First-principles data

| Crystal | Space group | System | Theory | Maximum distance from Ba to its first-shell neighbors [Å] |
|---|---|---|---|---|
| ordered Ba₀.₅Sr₀.₅TiO₃ | Amm2, No. 38 | ε_[100] = -0.5%, uniaxial | GGA-PBEsol | 2.869 |